Ge3S5Te, 2D sheet
functional: GGA-PBE
mean NN distance: 2.444 Å
thickness d from the bottommost to the topmost atom: 3.448 Å
a-axis lattice constant: 3.405 Å
cell parameter along the b axis: 18.64 Å
mean first-shell distance at the Ge site: 2.434 Å

WTaGe2Si2 (space group P4mm)
functional: SCAN
N(E) within ~0.2 eV of E_F: 0.225 states/eV per atom

In3GaN4 (space group Pm), +2% biaxial strain in the (001) plane
functional: GGA-PBEsol
strain energy: 8.297 meV atom⁻¹
mean in-plane stress (negative in compression): 4.709 GPa

trigonal AlGaSb2 (space group P3m1, trigonal)
functional: GGA-PBEsol
calculated E_g^dir: 0.199 eV

orthorhombic AlB3N4 (space group Imm2, orthorhombic), at p = 3 GPa
functional: r2SCAN+D3(BJ)
first-shell Al bond distance (max.): 1.686 Å
volumetric change: -6.716 %

Ni3Cu3Sn2 (space group Pm), +1% uniaxial strain along [100]
functional: rev-vdW-DF2
N(E) within ~0.2 eV of E_F: 0.501 states/eV per atom

rutile O2Ti (space group P4_2/mnm, tetragonal), uniaxially strained by +3% along [001], zero transverse strain
functional: GW (G0W0@LDA)
calculated band gap: 3.04 eV
observed: unstrained O2Ti (rutile, P42/mnm): band gap 3.0 eV (direct)

Zr3C2 (space group P63/mmc)
functional: AM05
remark: doubtful: it includes the strain energy of another functional's geometry
formation energy: -0.74 eV/atom

cubic CuLi2Sb (space group F-43m, cubic), (001) plane strained biaxially by +1%
functional: HSE06
calculated E_g^dir: 1.979 eV

GaIn5N6 (space group P3m1), +3% biaxial strain in the (11-20) plane, other dimensions held
functional: GGA-PBE
strain energy: 23.16 meV atom⁻¹
mean in-plane stress (negative in compression): 7.746 GPa

trigonal CdS2Zn (space group P3m1, trigonal), under biaxial strain of +4.5% in the (0001) plane, other dimensions fixed
functional: GGA-PBE
m_e*: 0.13 mₑ

Ni4Co4CN (space group P4/mmm)
functional: MACE-MPA-0 (machine-learned potential)
G_H: 81.07 GPa
aggregate Young's modulus Y (VRH): 215.4 GPa
C11: 371.2 GPa
C12: 127.7 GPa
C13: 131.9 GPa
C33: 361.6 GPa

monoclinic CNa2O3 (space group C2/m, monoclinic), (001) plane strained biaxially by -1.5%
functional: GGA-PBE
m_e*: 0.62 mₑ

tetragonal CaCdS8Zn6 (space group P-42m, tetragonal)
functional: SevenNet-0 (machine-learned potential)
remark: without LO-TO splitting
highest Γ-point phonon frequency: 314 1/cm

monoclinic CrMnSi2 (space group P2_1, monoclinic), +2% [010] uniaxial strain
functional: SevenNet-l3i5 (machine-learned potential)
atomic volume: 11.9 Å^3/atom

trigonal In4SSe3 (space group P3m1, trigonal), -0.5% [1-100] uniaxial strain
functional: PBE+D3(BJ)
average transverse strain: 0.134 %

CuAu-type GaInP2, at p = 1.5 GPa
functional: r2SCAN0
calculated E_g^dir: 2.825 eV
observed: Ga0.5In0.5P (alloy, F-43m) at ambient pressure: band gap 1.98 eV

Cr3NbN4 (space group P4/mmm)
functional: GGA-PBE
density ρ: 6.632 g/cm3
mean NN distance: 2.070 Å
a-axis lattice constant: 3.016 Å
unit-cell edge length c: 8.391 Å
mean Cr-site bond distance (CN = 6): 2.114 Å

trigonal CdEuP2Zn (space group P3m1, trigonal), (11-20) plane strained biaxially by -1.5%
functional: GGA-PBEsol
atomic volume: 20.1 Å^3/atom

monoclinic BiGeSbTe4 (space group C2/m, monoclinic), (001) plane strained biaxially by +1%
functional: r²SCAN
remark: doubtful: the average over energy may be far from the value at the Fermi level itself, and can even change the other way
N(E) within ~0.4 eV of E_F: 0.394 states/eV per atom

BaCrS2 (space group P4/nmm)
functional: GGA-PBE
maximum spin magnetic moment on a single atom: 3.387 Bohr magnetons

Al8Se5S3 (space group P3m1), on the lattice of Ga8Se5S3
functional: PBE+D3(BJ)
m_e*: 0.49 mₑ

Ge3As4 (space group P31c)
functional: r²SCAN
calculated E_g^dir: 0.301 eV

SrCoF4 (space group I4/mcm)
functional: PBE+U
a-axis lattice constant: 5.708 Å
unit-cell edge length c: 10.97 Å

cubic B6Ce (space group Pm-3m, cubic)
functional: WC
magnetic moment per atom: 0.09 μ_B/atom

cubic AlAs (space group Pa-3, cubic)
functional: HSE06
calculated band gap: 0.99 eV
observed: AlAs (zincblende, F-43m): band gap 2.15 eV (300 K, indirect, excitonic gap, photoluminescence)

orthorhombic GaSe4Ta (space group Cmmm, orthorhombic)
functional: GGA-PBE
formation energy: -0.46 eV/atom

orthorhombic HfO8TiW2 (space group Cmmm, orthorhombic), +1% [001] uniaxial strain
functional: r²SCAN
atomic volume: 11.4 Å^3/atom

tetragonal NWZr (space group P4/nmm, tetragonal)
functional: WC
formation energy: -0.28 eV/atom

tetragonal Mo6TaTi (space group P4/mmm, tetragonal)
functional: PET-MAD-S 1.6 (machine-learned potential)
atomic volume: 16.0 Å^3/atom

orthorhombic SSe4Sn5 (space group Immm, orthorhombic)
functional: r²SCAN
formation energy: -0.40 eV/atom

OsRhAl2 (space group Fm-3m)
functional: PET-OMat-S (machine-learned potential)
K_0: 213 GPa